* a-SiO2 surface at a coverage of 4.1 OH/nm², band of the O-H stretch of hydrogen-bonded OH bonded to Hf and Si (one mode per cell) at the reacting site before the step O-H* + O-Hf(OH)3* → (O)2Hf(OH)2* + H2O (earlier: HfCl4 binds at O-H and loses Cl as HCl, then H2O replaces the grafted group's Cl with OH, releasing HCl (three times)), 1.5 nm² cell: r²SCAN+rVV10 (remark: not checked against measurements; one small patch, and a learned potential made the glass) IR intensity per cell with the field normal to the surface 94 km/mol
* Si(100)-(2×1), with one NH2 and one H on each dimer, and every NH2 on the same side of the row, band of the wag of NH2 bonded to Si (the lower in wavenumber of 2 such; one mode per cell) at the reacting site after the step N-H* + SiMe3(NMe2) → N-SiMe3* + HNMe2, 1.2 nm² cell: r²SCAN+rVV10 (remark: not checked against measurements; the product may have lower forms) IR intensity per cell with the field normal to the surface 13 km/mol
* β-Si3N4(0001) (NH2: 6.0 nm⁻², NH: 6.0 nm⁻²), band of the C-H stretch of CH bonded to two C and Ru (4 modes per cell) at the reacting site after the step N-H* + Ru(EtCp)(dmpd) → N-Ru(EtCp)* + Hdmpd (dmpd = 2,4-dimethylpentadienyl), 1.5 nm² cell: rev-vdW-DF2 (remark: not checked against measurements; the product may have lower forms) IR intensity per cell with the field normal to the surface 3.1 km/mol